Calculations on randomly distributed Cl_N substitutional defects in TaN (tantalum(III) nitride) (space group Fm3̄m) (5.8 per 100 lattice sites, or 12% of the N sites) with DFT-PBEsol (remark: the perfect host distorts too; the lattice partly rebuilt itself on relaxing; a cell changed shape, which a film might not allow) yield a shortest Cl–Cl distance of 2.73 Å, a minimum Cl–N nearest-neighbor distance of 2.59 Å, a minimum Cl–Ta nearest-neighbor distance of 2.35 Å, a shortest N–N distance of 2.52 Å, a minimum N–Ta nearest-neighbor distance of 1.91 Å and a shortest Ta–Ta distance of 2.56 Å.